crystal, symmetry, method, ρ_calc [g/cm³], signed distance to the hull of all other phases (positive above) [meV per atom], atomization energy per atom [eV atom⁻¹]
ZnGaON, Pmc21, DFT-r2SCAN, 5.86, 76, 4.06
TaC2O6, #147, r2SCAN+rVV10, 3.15, 81, 6.48